DFT results

formula  symmetry  case  method  E$_{f}$ [eV]
trigonal SnGe$_{2}$SeTe$_{2}$  P3m1, No. 156  neutral tellurium vacancy (6-fold site), 24-atom cell, from the pure elements  r²SCAN  1.9